Th2S3-type Ti2O3(100) surface, 15.8 Å slab by DFT (LDA) (remark: doubtful: it includes the strain energy of another functional's geometry) -> surface energy σ 2.05 J m-2
ordered W0.5Mo0.5(010) surface [Cmmm, orthorhombic], 18.0 Å slab by PET-MAD-S 1.6 (machine-learned potential) -> surface energy σ 3.24 J m-2
InAlSb2 [R3m], (11-20) surface, 6.8 Å film by revTPSS (remark: doubtful: it includes the strain energy of another functional's geometry) -> surface energy σ 0.47 J m-2
InGa2PAs2 [I-4m2], (100) surface, 8.1 Å film by PET-OMat-S (machine-learned potential) -> surface energy σ 0.52 J m-2
rock-salt ScN [Fm-3m], (001) surface, 15.8 Å film by r2SCAN+D3(BJ)-ATM -> surface energy σ 1.58 J m-2
ordered GeS0.2Te0.8(010) surface [Cm, monoclinic], 8.1 Å slab by DFT-PBEsol (remark: doubtful: it includes the strain energy of another functional's geometry) -> surface energy σ 0.32 J m-2
Si2CGe(11-20) surface [R3m, rhombohedral], 6.8 Å slab by DFT-PBEsol -> surface energy σ 0.66 J m-2
Ru2Pt2NiAl5(110) surface [P4mm, tetragonal], 4.4 Å slab by MACE-MPA-0 (machine-learned potential) -> surface energy σ 1.64 J m-2